| Compound | Case | Method | Remark | Result |
|---|---|---|---|---|
| amorphous indium zinc oxide (2:1 In:Zn) with one O replaced by N | mean over 4 sites with 4 In around the replaced O | hybrid DFT (HSE06) | a learned potential made the glass; not checked against measurements, and a related check on crystals missed | E(+1/−1) - E_VBM 1.86 eV |
| H interstitial in amorphous In-Zn-O (In:Zn = 1:3) | - | HSE06 (relaxed in HSE06) | a learned potential made the glass; not checked against measurements; the RPA puts such levels lower in energy; some of its traps are shallow in r2SCAN, and may ionise in a larger cell | standard deviation among sites of the thermodynamic charge transition level (+1/-1) 0.20 eV; σ of ε(+1/-1) over sites, after any downhill hop at each charge 0.21 eV; site-to-site standard deviation of the charge transition level ε(+1/-1) with the -1 state restricted to the hydride 0.16 eV |
| Si40C44H60 model of a-SiC:H at 42 at% H | one H2O molecule, at the bottleneck of one simulation cell, centered 1.59 Å from the nearest atom of the unperturbed glass, shortest guest–host contact H···H 1.77 Å | r2SCAN+rVV10 | not checked against measurements; the glass is a bond-switching model; what the saddle joins is unconfirmed; the barrier is only a lower bound for its path; a lower path may be missing | energy barrier for permeation from the gas phase to the highest saddle point on the most favourable path through the glass 0.41 eV; Ea for diffusion (highest transition state on the easiest route through the glass vs. the most stable site) 0.83 eV; ZPE correction to the permeation barrier 0.07 eV |
| amorphous indium gallium zinc oxide with an atomic ratio of In:Ga:Zn = 3:1:2 | O atom (bonded to 3 In and 1 Zn; 3.68 Å from the defect) (the higher in coupling of 2 such) at interstitial H (charge -1; as a hydroxyl; nearest metals Zn at 2.3 Å, In at 2.4 Å, In at 2.7 Å, In at 2.8 Å and In at 3.0 Å) | DFT (r2SCAN) | such values missed their lab check; a learned potential made the glass; metals trap two of the electrons, and in HSE06 such forms are almost never as stable as charge +1; includes a lasting rearrangement of the glass | ¹⁷O NMR quadrupolar coupling parameter C_Q 3.95 MHz; ηQ 0.03 |
| reaction [Pd(H2O)4]²⁺ + C6H5N3 ⇌ [Pd(C6H5N3)(H2O)3]²⁺ + H2O in aqueous solution | ligand, in any protonation state: benzotriazole | ωB97M-V/C-PCM//B3LYP-D4 with no outer waters | the same calculation in ωB97M-V/SMD missed its lab check | log stability constant (log₁₀ K) at 25 °C 9.9 |
| an adatom of O on free-standing monolayer 1T-ZrSe2 | - | hybrid DFT (HSE06) | the same atoms are lower as another defect; a carrier spreads over the cell; such sites, shapes and spins missed their lab check | net Bader charge of O in the -1 charge state -1.01 e |
| the intermediate in the aqueous oxidation of the Si-Si bond of Si(SiH3)F2-SiH3 (a cluster model of silicon) by H2O2 | 3 further explicit waters, etchant at 1 mol/L, multistep oxidation; at this point: adduct | B3LYP-D4/C-PCM | - | silicon–silicon separation along the bond to the leaving group 2.365 Å; internuclear separation R(Si–O) of the new bond 1.849 Å; entering group–reaction centre–leaving group bond angle 87 ° |
| breakup of the free negative ion CHBr2⁻ into CHBr⁻ and Br fragments | - | ωB97M-V//ωB97X-D3(BJ) | not checked against measurements | dissociation energy D_0 3.17 eV |